compound, system, theory, remark, "infrared intensity (per cell, field normal to the surface) [km/mol]"
α-cristobalite SiO2(101) with 4.9 single silanols per nm², "band of the antisymmetric Si-O stretch of O bonded to two Si (one mode per cell) at the reacting site before the step O-SiMe3* + SiH2(NEt2)2 → O-SiH2(NEt2)* + SiMe3(NEt2) (earlier: SiMe3(NMe2) binds at O-H and loses NMe2 as HNMe2), 1.6 nm² cell", r2SCAN+rVV10, not checked against measurements, 310